Computed values

According to r2SCAN+rVV10, a neutral P atom on N's site in clean GaN (11-20) (surface cell area 1.14 nm²) has a Bader charge of the P atom (in the top atomic layer) of -0.86 e, a Bader charge of the P atom (in the second atomic layer) of -1.06 e, a Bader charge of the P atom (in the third atomic layer) of -1.13 e, a Bader charge of the P atom (in the fourth atomic layer) of -1.11 e and a Bader charge of the P atom (in the fifth atomic layer) of -1.11 e.
At the HSE06 on r2SCAN geometries level, a Zn atom (bonded to 4 O; 3.11 Å from the defect) at an O vacancy (charge +2; the missing O was bonded to 2 Ga and 1 Zn; nearest metals Zn at 1.5 Å, Ga at 2.1 Å, Ga at 2.9 Å, Zn at 3.1 Å and Ga at 3.3 Å) in gallium zinc oxide (amorphous, 1 Ga per 1 Zn) (remark: such values missed their lab check; a learned potential made the glass; includes a lasting rearrangement of the glass) shows a quadrupole coupling C_Q of ⁶⁷Zn of 19.2 MHz.